At the r2SCAN level, PbSrPBr [R3m] (+1.5% uniaxial strain along [1-100], other dimensions held) shows a CBM effective mass of 0.28 m_e.
According to HSE06, strontium lead tin oxide (Sr3PbSn2O9) [P-3m1] has a crystallographic density Dx of 6.787 g cm⁻³, an average nearest-neighbour interatomic distance of 2.209 Å, a lattice constant a of 5.811 Å, a c-axis length of 7.123 Å and a ⟨dNN⟩ (Sr site, 12-fold coordination) of 2.907 Å.